HSE06 gives As4 Be1 Hg1 Si2 (I-4) a calculated smallest direct gap of 1.861 eV.
BLYP predicts that Cu2 Hf1 S4 Zn1 (Pmn21) has a calculated smallest direct gap of 1.547 eV.